Calculated properties

r²SCAN run on SrAu11In (C2/m), (110) surface, slab: large finished: r2SCAN Ead(COOH) = -1.55 eV, r2SCAN Ead(HCOO) = -1.93 eV, adsorption energy of COOH relative to that of HCOO at the r²SCAN level = 0.378 eV